Calculated properties

Formula & Symmetry & System & Method & Remark & E_form [eV] & observed \\
\hline
MoSSe & P-6m2 & neutral Mo vacancy (next to 6 Se), 24-atom cell, from the pure elements & r2SCAN+rVV10 & doubtful: it includes the strain energy of another functional's geometry & 5.46 & - \\
orthorhombic Ga2SbAs & Pmm2 & neutral point defect V_{Sb} (site 2 of 2), 24-atom cell, from the pure elements & PET-OMat-S (machine-learned potential) & - & 2.29 & - \\
rhombohedral Sn3Si2 & R-3m & neutral point defect V_{Sn} (site 3 of 3), 30-atom cell, Sn-rich & SevenNet-0 (machine-learned potential) & - & 0.66 & - \\
rock-salt lead(II) sulfide & - & neutral point defect V_{Pb}, 32-atom cell, Pb-rich & GGA-PBE & doubtful: it includes the strain energy of another functional's geometry & 2.25 & - \\
Nb3CN2 & P-6m2 & neutral Nb vacancy (next to 3 C and 3 N), 24-atom cell, from the pure elements & PET-OMAD-S (machine-learned potential) & - & 4.73 & - \\
ScGaN2 & P3m1 & neutral Sc vacancy, 36-atom cell, from the pure elements & SevenNet-0 (machine-learned potential) & - & 8.64 & - \\
tetragonal ReSTe & I-4m2 & neutral point defect S_{Te}, 24-atom cell, from the pure elements & GGA-PBEsol & - & -0.02 & - \\
rhombohedral ZnAgLi6 & R-3m & neutral point defect Ag_{Zn}, 32-atom cell, from the pure elements & PET-OMAD-S (machine-learned potential) & - & -0.17 & - \\
cubic SrTiO3 & Pm-3m & neutral Sr vacancy, 35-atom cell, from the pure elements & PET-OMat-S (machine-learned potential) & - & 8.12 & - \\
W3MoSSe7 & P3m1 & neutral Se vacancy (site 7 of 7), 36-atom cell, from the pure elements & PET-MAD-S 1.6+D3(BJ) (machine-learned potential) & - & 3.44 & - \\
In2GaPAs2 & P3m1 & neutral Ga-on-In antisite (next to 4 As), 24-atom cell, from the pure elements & GGA-PBE & - & -0.26 & - \\
monoclinic SnGe4SeTe4 & Cm & neutral point defect Te_{Ge} (site 3 of 4), 30-atom cell, from the pure elements & PET-OMAD-S (machine-learned potential) & doubtful: it includes the strain energy of another functional's geometry & 0.90 & - \\
NaCl-type lanthanum antimonide & - & neutral point defect V_{Sb}, 32-atom cell, La-rich & GGA-PBE & - & 0.46 & - \\
triclinic SnSi7Ge8 & P1 & neutral point defect V_{Si} (site 6 of 7), 32-atom cell, from the pure elements & LDA & doubtful: it includes the strain energy of another functional's geometry & 2.66 & - \\
cubic Laves phase Al2Sr & - & neutral point defect V_{Sr}, 24-atom cell, Al-rich & PET-OMat-S (machine-learned potential) & - & 1.30 & - \\
monoclinic SnGe4STe4 & Cm & neutral point defect Sn_{Ge} (site 4 of 4), 30-atom cell, from the pure elements & PET-OMat-S (machine-learned potential) & doubtful: it includes the strain energy of another functional's geometry & -0.35 & - \\
trigonal GaIn2P3 & P3m1 & neutral point defect In_{Ga} (site 2 of 2), 36-atom cell, from the pure elements & GGA-PBEsol & - & 0.19 & - \\
trigonal Al10WTa & P312 & neutral point defect V_{Al} (site 1 of 5), 36-atom cell, from the pure elements & MS2 & doubtful: it includes the strain energy of another functional's geometry & 2.31 & - \\
rhombohedral Sb2Te3 (antimony(III) telluride) & R-3m & neutral point defect V_{Sb}, 35-atom cell, Sb-rich & LDA & doubtful: it includes the strain energy of another functional's geometry & 1.36 & - \\
trigonal TiHfSe2Te2 & P3m1 & neutral point defect Te_{Se} (next to 3 Ti), 24-atom cell, from the pure elements & rev-vdW-DF2 & doubtful: it includes the strain energy of another functional's geometry & 0.58 & - \\
orthorhombic SnSiO4 & Cmmm & neutral point defect V_{Si}, 24-atom cell, from the pure elements & r²SCAN & - & 14.21 & - \\
monoclinic Ta3GeSi5 & C2 & neutral point defect V_{Ta} (10-fold site), 27-atom cell, from the pure elements & rev-vdW-DF2 & doubtful: it includes the strain energy of another functional's geometry & 3.01 & - \\
Mg4H2O5 & P-3m1 & neutral O vacancy (site 3 of 3), 44-atom cell, from the pure elements & MACE-MPA-0+D3(BJ) (machine-learned potential) & - & 7.83 & - \\
orthorhombic BiSbTe3 & Pmc21 & neutral point defect V_{Bi} (site 2 of 2), 40-atom cell, from the pure elements & r2SCAN+D4 & doubtful: it includes the strain energy of another functional's geometry & 1.80 & - \\
orthorhombic HgCa & Cmmm & neutral point defect Ca_{Hg}, under +1% of biaxial strain in the (110) plane, 32-atom cell, Hg-rich & r²SCAN & doubtful & 2.71 & - \\
monoclinic MoTiBi2O8 & C2 & neutral point defect V_{Bi} (site 2 of 2), 24-atom cell, from the pure elements & LDA & doubtful: it includes the strain energy of another functional's geometry & 6.65 & - \\
trigonal PtNbSSe3 & P3m1 & neutral point defect S_{i}, 24-atom cell, from the pure elements & rev-vdW-DF2 & doubtful: it includes the strain energy of another functional's geometry & 1.57 & - \\
hexagonal Ga2InAu2 & P63/mmc & neutral point defect Au_{In}, 30-atom cell, from the pure elements & optB86b-vdW & doubtful: it includes the strain energy of another functional's geometry & 0.67 & - \\
KBiF6 & Ia-3 & neutral Bi vacancy, 32-atom cell, from the pure elements & GGA-PBE & doubtful & 14.75 & - \\
trigonal Zn2CdMgO4 & P3m1 & neutral point defect V_{O} (site 3 of 8), 48-atom cell, from the pure elements & vdW-DF-cx & doubtful: it includes the strain energy of another functional's geometry & 4.50 & - \\
orthorhombic Ti4CN & Cmmm & neutral point defect V_{N}, 24-atom cell, from the pure elements & r²SCAN & doubtful: it includes the strain energy of another functional's geometry & 4.91 & - \\
Cu & Fm-3m & neutral Cu vacancy, 27-atom cell, from the pure elements & GGA-PBEsol & - & 1.15 & Cu (fcc, Fm-3m): vacancy formation energy = 1.17 eV (differential dilatometry) \\